Relaxed structures from a DFT study of the reaction O-Hf(NEtMe)3* + H2O → O-Hf(NEtMe)2(OH)* + HNEtMe (co-reactant's ligand exchange; following O-H* + Hf(NEtMe)4 → O-Hf(NEtMe)3* + HNEtMe; the grafted Hf is bonded to two O and one OH of the surface) on amorphous HfO2 with 6.7 OH per nm²

They can include metastable forms and reference structures, such as a clean host or a free molecule. Learned potentials proposed many of the starting structures, and made any amorphous part.

A slab (C9H39Hf29N3O64), relaxed in r2SCAN+rVV10 with the first 49 atoms held:
144
Lattice="11.0452 0 0 -0.3012 10.8186 0 0 0 30" pbc="T T F"
H 3.936 6.808 6
O 4.147 7.473 6.655
H 0.503 1.544 7.021
H 2.618 3.776 7.005
O 1.034 0.885 7.479
O 1.971 3.436 7.627
H 6.892 8.544 7.691
O 1.544 9.102 7.87
O 9.528 8.735 8.066
Hf 3.057 7.979 8.209
H 4.377 10.627 8.22
O 2.018 6.307 8.3
O 4.565 9.685 8.312
O 6.901 8.257 8.61
Hf -0.088 9.996 8.559
O 10.165 4.413 8.75
Hf 2.333 1.742 8.914
O 4.261 1.958 8.916
Hf 1.026 4.792 8.981
H 6.879 6.044 8.958
O 9.872 0.572 9.287
O 6.962 5.309 9.578
O 7.571 2.533 9.751
Hf 8.725 8.243 9.782
O 1.72 0.124 9.932
Hf 5.617 9.168 10.042
O 1.548 3.061 10.13
Hf 8.717 4.309 10.109
O 3.958 7.954 10.117
Hf 5.618 2.347 10.356
O 9.403 6.454 10.389
O 10.53 9.066 10.431
O 5.564 0.263 10.567
Hf 8.797 1.012 10.78
O 7.66 9.826 10.836
O 0.983 5.385 10.872
O 5.046 4.194 10.951
O 6.887 7.56 10.973
O 9.74 2.813 11.216
Hf 6.206 5.764 11.69
O 1.466 8.172 11.661
Hf 0.733 10.249 11.7
Hf -0.152 6.857 11.828
Hf 0.517 3.438 11.92
O 7.726 4.499 11.956
O 4.279 2.079 12.061
O 6.846 1.814 12.203
Hf 3.387 7.977 12.179
O 5.192 9.052 12.168
O 9.978 0.17 12.246
O 4.175 6.13 12.338
O 0.999 1.496 12.353
Hf 5.155 0.302 12.637
O 10.288 5.044 12.606
O 2.786 10.2 12.561
Hf 7.383 8.704 12.747
Hf 4.025 3.963 12.825
O 9.419 8.099 12.805
O 2.054 4.003 13.185
O 6.753 6.9 13.473
O 6.697 10.468 13.484
Hf 7.486 3.155 13.575
O 5.807 4.314 13.582
O 0.444 9.909 13.722
O 0.41 6.843 13.938
Hf 10.774 1.068 13.98
O 8.85 1.729 14.23
O -0.069 3.152 14.239
O 3.025 8.135 14.247
O 4.481 0.061 14.558
Hf 10.226 5.131 14.593
Hf 2.248 10.098 14.743
O 3.881 2.805 14.814
O 8.294 4.708 14.802
Hf 10.144 8.612 14.755
O 7.935 8.781 14.846
O 6.546 1.911 15.023
H 5.818 4.876 14.952
Hf 7.894 0.164 15.142
O 1.56 1.208 15.073
O 3.273 5.339 15.093
Hf 1.887 3.265 15.156
Hf 1.919 6.839 15.346
Hf 7.424 6.711 15.379
O 9.612 10.533 15.373
O 9.47 6.845 15.603
O 1.016 8.669 15.844
O 0.733 5.014 15.908
O 5.911 5.322 15.864
Hf 4.867 1.481 15.954
O 3.362 0.066 16.74
O 6.519 0.07 16.722
H 9.345 1.896 16.942
Hf 4.17 4.858 16.88
O 6.599 7.678 16.946
H 9.216 3.652 16.983
O 2.585 3.561 17.077
H 6.13 10.032 17.166
H 2.665 0.347 17.345
H 0.572 0.351 17.328
H 4.808 8.305 17.337
O 5.167 3.001 17.417
O 2.477 6.322 17.366
H 3.673 9.394 17.432
C 9.507 2.783 17.579
H 6.216 7.063 17.605
H 6.059 3.152 17.749
O 3.94 8.502 17.735
H 2.87 7.103 17.818
N 10.867 2.888 18.039
Hf 0.998 4.604 18.133
H 0.496 7.876 18.095
H 10.098 0.077 18.154
H 8.127 5.281 18.156
H 9.784 7.876 18.159
C 0.088 0.389 18.307
H 8.789 2.706 18.418
O 5.006 5.84 18.393
C 10.689 7.498 18.66
N 10.721 6.057 18.755
C 0.193 1.782 18.92
H 8.003 6.806 19.04
H 0.25 10.469 18.966
C 8.254 5.749 19.138
H 4.584 6.235 19.16
H 1.221 1.943 19.253
H 3.258 2.768 19.312
C 9.678 5.554 19.647
H 10.714 7.959 19.662
H 10.619 1.814 19.835
H 9.85 4.486 19.834
H 7.528 5.298 19.817
N 2.084 4.421 19.882
C 3.126 3.445 20.156
H 4.106 3.905 20.344
H 2.953 7.072 20.257
H 9.767 6.05 20.63
H 0.946 5.815 20.943
H 2.875 2.843 21.043
C 1.917 5.324 21.018
C 2.992 6.406 21.125
H 3.994 5.977 21.203
H 1.909 4.737 21.95
H 2.836 7.022 22.013

A slab (C9H39Hf29N3O64), relaxed in r2SCAN+rVV10 with the first 49 atoms held:
144
Lattice="11.0452 0 0 -0.3012 10.8186 0 0 0 30" pbc="T T F"
H 3.936 6.808 6
O 4.147 7.473 6.655
H 0.503 1.544 7.021
H 2.618 3.776 7.005
O 1.034 0.885 7.479
O 1.971 3.436 7.627
H 6.892 8.544 7.691
O 1.544 9.102 7.87
O 9.528 8.735 8.066
Hf 3.057 7.979 8.209
H 4.377 10.627 8.22
O 2.018 6.307 8.3
O 4.565 9.685 8.312
O 6.901 8.257 8.61
Hf -0.088 9.996 8.559
O 10.165 4.413 8.75
Hf 2.333 1.742 8.914
O 4.261 1.958 8.916
Hf 1.026 4.792 8.981
H 6.879 6.044 8.958
O 9.872 0.572 9.287
O 6.962 5.309 9.578
O 7.571 2.533 9.751
Hf 8.725 8.243 9.782
O 1.72 0.124 9.932
Hf 5.617 9.168 10.042
O 1.548 3.061 10.13
Hf 8.717 4.309 10.109
O 3.958 7.954 10.117
Hf 5.618 2.347 10.356
O 9.403 6.454 10.389
O 10.53 9.066 10.431
O 5.564 0.263 10.567
Hf 8.797 1.012 10.78
O 7.66 9.826 10.836
O 0.983 5.385 10.872
O 5.046 4.194 10.951
O 6.887 7.56 10.973
O 9.74 2.813 11.216
Hf 6.206 5.764 11.69
O 1.466 8.172 11.661
Hf 0.733 10.249 11.7
Hf -0.152 6.857 11.828
Hf 0.517 3.438 11.92
O 7.726 4.499 11.956
O 4.279 2.079 12.061
O 6.846 1.814 12.203
Hf 3.387 7.977 12.179
O 5.192 9.052 12.168
O 9.978 0.17 12.247
O 4.174 6.129 12.341
O 1 1.495 12.354
Hf 5.152 0.302 12.632
O 10.285 5.041 12.603
O 2.789 10.194 12.557
Hf 7.383 8.71 12.741
Hf 4.026 3.958 12.829
O 9.42 8.102 12.791
O 2.055 4.011 13.199
O 6.755 6.904 13.469
O 6.687 10.471 13.489
Hf 7.479 3.157 13.58
O 5.803 4.317 13.595
O 0.447 9.91 13.723
O 0.4 6.845 13.93
Hf 10.771 1.067 13.981
O 8.844 1.728 14.222
O -0.07 3.146 14.233
O 3.023 8.138 14.253
O 4.467 0.099 14.546
Hf 10.219 5.125 14.587
Hf 10.141 8.617 14.743
Hf 2.255 10.097 14.747
O 3.872 2.8 14.811
O 8.292 4.699 14.807
O 7.955 8.791 14.822
H 5.824 4.885 14.988
Hf 7.891 0.164 15.144
O 1.562 1.2 15.084
O 6.552 1.927 15.065
O 3.292 5.372 15.118
Hf 1.887 3.249 15.163
Hf 1.896 6.843 15.34
Hf 7.422 6.732 15.373
O 9.614 10.536 15.374
O 9.467 6.846 15.591
O 1.011 8.664 15.846
O 0.734 5.005 15.89
O 5.918 5.343 15.892
Hf 4.86 1.475 15.969
O 6.482 0.008 16.682
O 3.094 10.812 16.746
H 9.219 3.517 16.92
Hf 4.147 4.922 16.893
O 6.593 7.778 16.868
H 9.384 1.762 16.951
H 6.068 9.908 16.989
O 2.603 3.581 17.083
H 0.578 0.27 17.272
H 2.694 0.244 17.361
O 5.2 3.079 17.392
O 2.435 6.354 17.359
C 9.539 2.679 17.546
H 6.148 3.243 17.481
H 6.028 7.255 17.466
H 2.672 7.118 17.948
H 3.509 9.246 17.894
N 10.909 2.825 17.966
Hf 0.971 4.589 18.111
H 8.072 5.115 18.055
H 0.347 7.837 18.061
H 9.635 7.792 18.137
H 10.163 0 18.203
C 0.157 0.327 18.278
H 8.841 2.619 18.403
O 4.878 6.085 18.392
O 3.397 8.526 18.539
C 10.552 7.432 18.627
H 4.241 8.054 18.613
N 10.621 5.989 18.704
C 0.288 1.736 18.85
H 0.371 10.431 18.925
C 8.161 5.581 19.042
H 5.539 5.759 19.009
H 7.861 6.626 18.952
H 1.333 1.909 19.116
H 3.306 2.841 19.283
C 9.588 5.447 19.577
H 10.578 7.881 19.633
H 7.466 5.076 19.723
H 10.771 1.788 19.799
H 9.795 4.385 19.767
N 2.007 4.39 19.881
C 3.11 3.482 20.143
H 4.049 4.008 20.37
H 2.753 7.032 20.478
H 9.632 5.944 20.561
H 2.891 2.835 21.006
H 0.751 5.665 20.959
C 1.737 5.21 21.062
C 2.755 6.322 21.305
H 3.768 5.932 21.416
H 1.696 4.556 21.948
H 2.509 6.866 22.221

A slab (C9H39Hf29N3O64), relaxed in r2SCAN+rVV10 with the first 49 atoms held:
144
Lattice="11.0452 0 0 -0.3012 10.8186 0 0 0 30" pbc="T T F"
H 3.936 6.808 6
O 4.147 7.473 6.655
H 0.503 1.544 7.021
H 2.618 3.776 7.005
O 1.034 0.885 7.479
O 1.971 3.436 7.627
H 6.892 8.544 7.691
O 1.544 9.102 7.87
O 9.528 8.735 8.066
Hf 3.057 7.979 8.209
H 4.377 10.627 8.22
O 2.018 6.307 8.3
O 4.565 9.685 8.312
O 6.901 8.257 8.61
Hf -0.088 9.996 8.559
O 10.165 4.413 8.75
Hf 2.333 1.742 8.914
O 4.261 1.958 8.916
Hf 1.026 4.792 8.981
H 6.879 6.044 8.958
O 9.872 0.572 9.287
O 6.962 5.309 9.578
O 7.571 2.533 9.751
Hf 8.725 8.243 9.782
O 1.72 0.124 9.932
Hf 5.617 9.168 10.042
O 1.548 3.061 10.13
Hf 8.717 4.309 10.109
O 3.958 7.954 10.117
Hf 5.618 2.347 10.356
O 9.403 6.454 10.389
O 10.53 9.066 10.431
O 5.564 0.263 10.567
Hf 8.797 1.012 10.78
O 7.66 9.826 10.836
O 0.983 5.385 10.872
O 5.046 4.194 10.951
O 6.887 7.56 10.973
O 9.74 2.813 11.216
Hf 6.206 5.764 11.69
O 1.466 8.172 11.661
Hf 0.733 10.249 11.7
Hf -0.152 6.857 11.828
Hf 0.517 3.438 11.92
O 7.726 4.499 11.956
O 4.279 2.079 12.061
O 6.846 1.814 12.203
Hf 3.387 7.977 12.179
O 5.192 9.052 12.168
O 9.978 0.17 12.247
O 4.173 6.132 12.341
O 1.001 1.494 12.353
Hf 5.147 0.301 12.635
O 10.28 5.039 12.594
O 2.791 10.198 12.56
Hf 7.381 8.702 12.746
Hf 4.016 3.96 12.825
O 9.419 8.103 12.801
O 2.047 4.02 13.202
O 6.764 6.895 13.461
O 6.69 10.466 13.492
Hf 7.467 3.157 13.575
O 5.797 4.324 13.589
O 0.448 9.911 13.723
O 0.412 6.834 13.918
Hf 10.77 1.067 13.978
O 8.839 1.732 14.225
O -0.074 3.141 14.222
O 3.019 8.143 14.258
O 4.474 0.101 14.551
Hf 10.239 5.114 14.576
Hf 10.15 8.622 14.744
Hf 2.26 10.099 14.75
O 3.861 2.804 14.783
O 8.298 4.711 14.81
H 5.767 4.969 14.946
O 7.932 8.768 14.85
O 6.538 1.925 15.043
Hf 7.88 0.177 15.143
O 1.56 1.196 15.08
O 3.292 5.389 15.125
Hf 1.884 3.246 15.174
Hf 1.891 6.835 15.346
Hf 7.48 6.684 15.362
O 9.598 10.532 15.365
O 9.507 6.839 15.588
O 5.885 5.428 15.848
O 0.998 8.665 15.846
O 0.734 4.993 15.884
Hf 4.841 1.51 15.964
O 3.41 0 16.74
O 6.485 0.077 16.718
H 9.362 1.762 16.934
H 9.225 3.52 16.946
Hf 4.161 4.965 16.913
O 2.616 3.582 17.074
O 6.931 7.522 17.131
H 5.99 10.045 17.131
H 0.567 0.177 17.248
H 2.728 0.218 17.387
O 5.206 3.107 17.363
O 2.363 6.336 17.378
C 9.56 2.664 17.539
H 6.135 3.255 17.578
H 7.602 7.999 17.628
N 10.951 2.782 17.896
H 3.535 9.126 17.929
H 5.763 6.586 18.049
H 2.595 7.102 17.971
Hf 0.999 4.563 18.122
H 0.258 7.817 18.096
H 9.556 7.688 18.228
H 9.844 10.813 18.189
C 0.152 0.281 18.251
H 8.09 5.083 18.281
O 4.906 6.174 18.299
H 8.902 2.597 18.425
H 4.164 7.824 18.573
O 3.398 8.441 18.601
C 10.506 7.371 18.691
C 0.336 1.698 18.784
N 10.646 5.939 18.759
H 0.341 10.384 18.917
H 1.395 1.849 19.009
H 3.307 2.74 19.236
C 8.24 5.416 19.312
H 7.862 6.436 19.388
C 9.713 5.328 19.703
H 10.538 7.826 19.695
H 10.856 1.779 19.753
H 9.983 4.269 19.832
N 2.083 4.34 19.857
H 7.626 4.796 19.97
C 3.177 3.409 20.087
H 4.138 3.917 20.243
H 3.009 6.915 20.529
H 9.834 5.786 20.699
H 0.911 5.683 20.946
H 2.984 2.795 20.98
C 1.859 5.156 21.053
C 2.95 6.185 21.336
H 3.932 5.726 21.448
H 1.757 4.487 21.923
H 2.725 6.721 22.262

A slab (C9H39Hf29N3O64), relaxed in r2SCAN+rVV10 with the first 49 atoms held:
144
Lattice="11.0452 0 0 -0.3012 10.8186 0 0 0 30" pbc="T T F"
H 3.936 6.808 6
O 4.146 7.474 6.655
H 0.503 1.544 7.021
H 2.618 3.776 7.006
O 1.034 0.885 7.479
O 1.971 3.436 7.627
H 6.892 8.544 7.691
O 1.544 9.102 7.87
O 9.528 8.735 8.066
Hf 3.057 7.979 8.209
H 4.377 10.627 8.22
O 2.018 6.307 8.3
O 4.565 9.685 8.312
O 6.901 8.256 8.61
Hf -0.088 9.996 8.558
O 10.165 4.413 8.75
Hf 2.333 1.742 8.914
O 4.261 1.958 8.916
Hf 1.026 4.792 8.981
H 6.879 6.044 8.958
O 9.872 0.572 9.287
O 6.962 5.309 9.578
O 7.57 2.533 9.751
Hf 8.725 8.243 9.782
O 1.72 0.124 9.932
Hf 5.617 9.168 10.042
O 1.548 3.061 10.13
Hf 8.717 4.309 10.109
O 3.958 7.954 10.117
Hf 5.618 2.347 10.356
O 9.403 6.454 10.39
O 10.53 9.066 10.431
O 5.564 0.263 10.567
Hf 8.797 1.012 10.78
O 7.66 9.826 10.836
O 0.983 5.385 10.872
O 5.046 4.194 10.951
O 6.887 7.56 10.973
O 9.74 2.813 11.216
Hf 6.206 5.764 11.69
O 1.466 8.172 11.661
Hf 0.732 10.249 11.7
Hf -0.152 6.857 11.828
Hf 0.517 3.438 11.92
O 7.726 4.499 11.956
O 4.279 2.08 12.061
O 6.846 1.814 12.203
Hf 3.387 7.977 12.179
O 5.192 9.052 12.168
O 9.985 0.176 12.249
O 4.169 6.13 12.347
O 1.002 1.505 12.358
Hf 5.172 0.303 12.626
O 10.29 5.045 12.609
O 2.786 10.19 12.556
Hf 4.022 3.95 12.802
O 9.427 8.111 12.787
Hf 7.379 8.683 12.759
O 2.058 4.007 13.18
O 6.788 6.882 13.494
O 6.693 10.464 13.486
Hf 7.474 3.17 13.59
O 5.788 4.324 13.571
O 0.451 9.925 13.73
O 0.416 6.845 13.933
Hf 10.778 1.082 13.985
O 8.854 1.744 14.217
O -0.057 3.171 14.269
O 3.013 8.141 14.264
O 4.462 0.116 14.523
Hf 10.187 5.139 14.594
Hf 10.127 8.639 14.732
O 8.289 4.686 14.792
O 7.966 8.807 14.836
Hf 2.257 10.125 14.752
O 3.883 2.824 14.861
H 5.717 4.979 14.88
Hf 7.895 0.176 15.134
O 1.569 1.229 15.076
O 6.56 1.933 15.06
Hf 1.896 3.289 15.154
O 3.157 5.313 15.154
Hf 1.879 6.889 15.342
O 9.621 10.561 15.391
Hf 7.391 6.764 15.487
O 9.472 6.879 15.57
O 5.782 5.406 15.804
O 0.989 8.682 15.873
Hf 4.88 1.443 15.973
O 0.64 5.045 16.006
O 6.334 7.985 16.714
O 3.104 10.808 16.699
O 6.179 10.809 16.658
Hf 4.136 4.859 16.89
H 6.04 9.853 16.861
H 9.425 1.85 17
O 2.516 3.575 17.116
H 9.153 3.59 17.11
H 2.772 0.113 17.414
H 0.762 0.524 17.394
O 5.143 3.018 17.428
O 7.909 5.758 17.443
O 2.505 6.404 17.382
H 5.823 7.506 17.384
C 9.479 2.716 17.679
H 6.063 3.193 17.659
H -0.155 7.692 17.782
H 8.794 5.787 17.902
H 10.296 0.025 18.121
Hf 0.907 4.584 18.108
H 7.175 5.768 18.081
H 2.694 7.041 18.078
N 10.808 2.892 18.222
C 0.24 0.426 18.349
O 5.148 5.861 18.349
H 8.736 2.547 18.479
C 10.411 7.38 18.712
H 9.395 7.803 18.705
N 10.429 5.926 18.845
H 0.45 10.506 18.972
C 0.173 1.774 19.063
H 4.815 5.956 19.245
H 3.157 2.785 19.379
H 1.156 2.005 19.481
H -0.097 7.87 19.543
N 2.183 4.603 19.777
H 7.951 4.706 19.805
H 10.533 1.693 19.925
H 7.966 6.455 20.128
C 3.112 3.552 20.153
C 9.942 5.519 20.176
H 3.594 7.083 20.248
H 4.144 3.906 20.292
H 10.328 4.517 20.404
C 8.427 5.498 20.387
H 1.286 6.314 20.548
C 2.079 5.615 20.818
H 10.368 6.19 20.936
H 2.811 3.073 21.099
C 3.339 6.44 21.096
H 4.202 5.816 21.339
H 8.209 5.305 21.44
H 1.768 5.143 21.766
H 3.172 7.1 21.951

A slab (C9H37Hf29N3O63), relaxed in r2SCAN+rVV10 with the first 49 atoms held:
141
Lattice="11.0452 0 0 -0.3012 10.8186 0 0 0 30" pbc="T T F"
H 3.936 6.808 6
O 4.146 7.474 6.655
H 0.503 1.544 7.021
H 2.618 3.776 7.006
O 1.034 0.885 7.479
O 1.971 3.436 7.627
H 6.892 8.544 7.691
O 1.544 9.102 7.87
O 9.528 8.735 8.066
Hf 3.057 7.979 8.209
H 4.377 10.627 8.22
O 2.018 6.307 8.3
O 4.565 9.685 8.312
O 6.901 8.256 8.61
Hf -0.088 9.996 8.558
O 10.165 4.413 8.75
Hf 2.333 1.742 8.914
O 4.261 1.958 8.916
Hf 1.026 4.792 8.981
H 6.879 6.044 8.958
O 9.872 0.572 9.287
O 6.962 5.309 9.578
O 7.57 2.533 9.751
Hf 8.725 8.243 9.782
O 1.72 0.124 9.932
Hf 5.617 9.168 10.042
O 1.548 3.061 10.13
Hf 8.717 4.309 10.109
O 3.958 7.954 10.117
Hf 5.618 2.347 10.356
O 9.403 6.454 10.39
O 10.53 9.066 10.431
O 5.564 0.263 10.567
Hf 8.797 1.012 10.78
O 7.66 9.826 10.836
O 0.983 5.385 10.872
O 5.046 4.194 10.951
O 6.887 7.56 10.973
O 9.74 2.813 11.216
Hf 6.206 5.764 11.69
O 1.466 8.172 11.661
Hf 0.732 10.249 11.7
Hf -0.152 6.857 11.828
Hf 0.517 3.438 11.92
O 7.726 4.499 11.956
O 4.279 2.08 12.061
O 6.846 1.814 12.203
Hf 3.387 7.977 12.179
O 5.192 9.052 12.168
O 9.977 0.167 12.246
O 4.172 6.127 12.344
O 0.998 1.495 12.351
O 2.788 10.195 12.549
Hf 5.152 0.3 12.628
O 10.284 5.045 12.597
Hf 7.381 8.704 12.745
Hf 4.024 3.956 12.83
O 9.418 8.099 12.794
O 2.054 4.01 13.213
O 6.75 6.902 13.476
O 6.687 10.467 13.489
Hf 7.478 3.152 13.582
O 5.801 4.313 13.597
O 0.444 9.907 13.726
O 0.408 6.851 13.928
Hf 10.766 1.064 13.977
O 8.841 1.719 14.221
O -0.082 3.149 14.217
O 3.009 8.146 14.25
O 4.464 0.105 14.53
Hf 10.222 5.128 14.577
Hf 10.138 8.619 14.745
O 3.865 2.82 14.841
O 8.299 4.696 14.805
O 7.953 8.788 14.828
Hf 2.256 10.102 14.752
H 5.83 4.873 14.988
Hf 7.888 0.158 15.144
O 1.551 1.201 15.071
O 6.551 1.921 15.058
Hf 1.865 3.233 15.171
O 3.303 5.418 15.15
Hf 1.892 6.854 15.344
Hf 7.427 6.718 15.385
O 9.616 10.536 15.39
O 9.473 6.844 15.591
O 0.739 5.02 15.877
O 5.933 5.316 15.899
O 1.004 8.666 15.867
Hf 4.862 1.461 15.969
O 6.481 0.013 16.688
O 3.094 10.813 16.695
H 9.197 3.394 16.781
H 9.369 1.639 16.909
Hf 4.172 4.885 16.896
O 6.645 7.731 16.915
H 6.04 9.923 17.009
O 2.592 3.594 17.087
H 2.745 0.133 17.392
C 9.572 2.592 17.424
O 5.162 3.018 17.425
O 2.404 6.33 17.405
H 0.288 0.652 17.533
H 6.1 7.241 17.554
N -0.054 2.723 17.678
H 6.084 3.176 17.663
H 8.148 5.035 17.938
Hf 0.944 4.531 18.068
H 2.601 6.967 18.098
H 0.264 7.869 18.057
C 0.5 1.483 18.225
H 9.561 7.731 18.163
H 1.589 1.601 18.262
H 8.956 2.592 18.337
O 4.933 5.95 18.404
C 10.502 7.408 18.628
N 10.652 5.973 18.657
H 7.866 6.46 18.94
C 8.214 5.427 18.958
H 3.161 2.679 19.275
H 4.579 6.1 19.283
C 9.642 5.325 19.487
H 9.97 0.933 19.626
C -0.001 1.126 19.621
H 9.906 4.259 19.603
H 7.522 4.858 19.584
H 10.517 7.827 19.649
N 1.949 4.295 19.867
H 0.494 0.221 19.984
C 2.98 3.308 20.145
H 0.21 1.939 20.32
H 3.948 3.76 20.409
H 2.826 6.908 20.432
H 9.668 5.741 20.51
H 0.768 5.654 20.925
H 2.69 2.661 20.987
C 1.724 5.14 21.035
C 2.806 6.196 21.264
H 3.797 5.75 21.37
H 1.65 4.511 21.936
H 2.609 6.768 22.174

A slab (C9H37Hf29N3O63), relaxed in r2SCAN+rVV10 with the first 49 atoms held:
141
Lattice="11.0452 0 0 -0.3012 10.8186 0 0 0 30" pbc="T T F"
H 3.936 6.808 6
O 4.146 7.474 6.655
H 0.503 1.544 7.021
H 2.618 3.776 7.006
O 1.034 0.885 7.479
O 1.971 3.436 7.627
H 6.892 8.544 7.691
O 1.544 9.102 7.87
O 9.528 8.735 8.066
Hf 3.057 7.979 8.209
H 4.377 10.627 8.22
O 2.018 6.307 8.3
O 4.565 9.685 8.312
O 6.901 8.256 8.61
Hf -0.088 9.996 8.558
O 10.165 4.413 8.75
Hf 2.333 1.742 8.914
O 4.261 1.958 8.916
Hf 1.026 4.792 8.981
H 6.879 6.044 8.958
O 9.872 0.572 9.287
O 6.962 5.309 9.578
O 7.57 2.533 9.751
Hf 8.725 8.243 9.782
O 1.72 0.124 9.932
Hf 5.617 9.168 10.042
O 1.548 3.061 10.13
Hf 8.717 4.309 10.109
O 3.958 7.954 10.117
Hf 5.618 2.347 10.356
O 9.403 6.454 10.39
O 10.53 9.066 10.431
O 5.564 0.263 10.567
Hf 8.797 1.012 10.78
O 7.66 9.826 10.836
O 0.983 5.385 10.872
O 5.046 4.194 10.951
O 6.887 7.56 10.973
O 9.74 2.813 11.216
Hf 6.206 5.764 11.69
O 1.466 8.172 11.661
Hf 0.732 10.249 11.7
Hf -0.152 6.857 11.828
Hf 0.517 3.438 11.92
O 7.726 4.499 11.956
O 4.279 2.08 12.061
O 6.846 1.814 12.203
Hf 3.387 7.977 12.179
O 5.192 9.052 12.168
O 9.977 0.17 12.247
O 4.173 6.128 12.344
O 0.999 1.497 12.352
Hf 5.154 0.301 12.63
O 10.285 5.044 12.604
O 2.787 10.193 12.552
Hf 7.381 8.706 12.745
Hf 4.028 3.956 12.825
O 9.42 8.1 12.794
O 2.058 4.012 13.197
O 6.751 6.903 13.475
O 6.69 10.47 13.486
Hf 7.476 3.154 13.584
O 5.801 4.317 13.595
O 0.445 9.91 13.726
O 0.404 6.845 13.932
Hf 10.77 1.069 13.98
O 8.846 1.731 14.227
O -0.069 3.152 14.231
O 3.014 8.139 14.253
O 4.467 0.098 14.533
Hf 10.214 5.126 14.587
Hf 10.134 8.621 14.744
O 3.876 2.812 14.836
O 8.291 4.697 14.812
O 7.95 8.79 14.826
Hf 2.255 10.105 14.754
H 5.814 4.881 14.984
Hf 7.889 0.164 15.142
O 1.556 1.211 15.072
O 6.551 1.92 15.055
O 3.267 5.373 15.144
Hf 1.887 3.254 15.159
Hf 1.89 6.855 15.338
Hf 7.417 6.724 15.387
O 9.613 10.538 15.379
O 9.466 6.848 15.592
O 0.718 5.007 15.906
O 5.908 5.33 15.893
O 1.005 8.667 15.858
Hf 4.865 1.454 15.972
O 3.392 0.001 16.7
O 6.484 0.008 16.685
Hf 4.158 4.876 16.901
O 6.617 7.75 16.898
H 9.338 1.734 17.002
H 9.157 3.487 16.952
H 6.044 9.913 16.995
O 2.569 3.58 17.095
H 0.609 0.288 17.295
H 2.752 0.138 17.405
O 5.156 3.016 17.426
O 2.42 6.352 17.383
H 6.078 7.255 17.539
C 9.487 2.658 17.586
H 6.071 3.174 17.687
N 10.86 2.817 17.994
H 0.335 7.854 18.016
Hf 0.938 4.563 18.098
H 8.087 5.149 18.07
H 2.624 6.984 18.079
H 9.632 7.802 18.156
H 9.88 10.801 18.195
C 0.166 0.33 18.292
H 8.798 2.603 18.449
O 4.93 5.951 18.394
C 10.566 7.448 18.617
N 10.642 6.008 18.702
C 0.258 1.737 18.875
H 0.38 10.44 18.946
H 7.887 6.656 18.964
H 1.299 1.931 19.148
C 8.184 5.612 19.058
H 3.278 2.849 19.313
H 4.561 6.123 19.263
C 9.609 5.469 19.584
H 10.619 7.906 19.62
H 7.469 5.125 19.726
H 10.733 1.769 19.821
H 9.817 4.407 19.772
N 2.022 4.445 19.871
C 3.085 3.498 20.166
H 2.81 7.113 20.337
H 4.042 3.983 20.412
H 9.668 5.965 20.568
H 0.81 5.789 20.914
H 2.82 2.864 21.027
C 1.79 5.319 21.016
C 2.832 6.425 21.189
H 3.843 6.023 21.293
H 1.763 4.716 21.938
H 2.628 7.016 22.085
